Crystal, Space group, System, Functional, Remark, Result, experiment
chalcopyrite CuGaSe2 (1 1 0) surface, "I-42d, #122", 4.0 Å film, PET-OMAD-S (machine-learned potential), -, surface energy 0.35 J/m2, -
TaNbCN, P3m1, -, PET-OMAD-S (machine-learned potential), without LO-TO splitting, highest zone-center phonon frequency 747 cm-1, -
CdMnCl4, P2/m, -, rev-vdW-DF2, doubtful, mean electron effective mass 1.47 m_e, -
TiNb3Al2C2, P3m1, "Ge substituting for Al (next to 6 Al, 3 Nb and 3 Ti), 1 in 8", DFT (PBEsol), -, lattice constant a 3.070 Å; lattice constant c 13.76 Å; mean distance from the doped site to its 12 nearest neighbours 2.945 Å; change in volume per atom -0.426 %, -
Heusler LiPd2Ge, Fm-3m, -, rSCAN, -, density of states within about 0.4 eV of the Fermi level 0.440 states/eV per atom, -
WGeSi, "Cmcm, #63", -, DFT (PBE), -, formation energy -0.10 eV/atom, -
HfTaS2Te2, "P2/m, #10", "two-dimensional structure, 2 layers", r2SCAN+rVV10, -, work function 4.74 eV, -
Co2NiSi6 (1 0 0) surface, "I4/mmm, #139", 5.7 Å film, DFT (PBEsol), doubtful: it includes the strain energy of another functional's geometry, surface energy 1.91 J/m2, -
HfPtS2Se2, "Pm, #6", "two-dimensional structure, 1 layer", DFT (PBEsol), doubtful: it includes the strain energy of another functional's geometry, formation energy -0.85 eV/atom, -
In2S3, "R-3, #148", -, DFT-LDA, -, lattice constant a 6.470 Å; lattice constant c 18.35 Å; density 4.881 g/cm³; mean distance to the nearest neighbour 2.559 Å; shortest distance between two atoms 2.550 Å, "In2S3 (β, I41/amd): density 4.63 g/cm³ (300 K)"
GeSi2C2Sn, "I-4m2, #119", "As on the Sn site (As_{Sn}), 1 in 5", AM05, -, density of states within about 0.4 eV of the Fermi level 0.136 states/eV per atom, -
NbSe2, "P63/mmc, #194", "neutral Nb vacancy (V_{Nb}), 24-atom cell", PBE+D3(BJ), -, mean outward shift of the defect site's first shell of neighbours -0.021 Å; largest shift of a host atom 0.078 Å, -
YScAlN3, "Imm2, #44", -, DFT (PBEsol), -, volume 11.5 Å³/atom, -
SnSiO4, P-421m, "(100) surface, 6.7 Å film", PET-OMat-S (machine-learned potential), -, surface energy 0.78 J/m2, -
Fe4Ni, "I4/m, #87", -, MACE-MPA-0 (machine-learned potential), -, bulk modulus 183 GPa, "Fe0.8Ni0.2 (alloy, ε (hcp), P63/mmc): bulk modulus 171.8 GPa (high-pressure phase, extrapolated to zero pressure, diamond-anvil XRD)"
Ge2Si, "P3m1, #156", "neutral Si antisite on the Ge site (Si_{Ge}) (site 8 of 8), 36-atom cell, Si-rich", DFT (PBEsol), doubtful: it includes the strain energy of another functional's geometry, formation energy 0.05 eV, -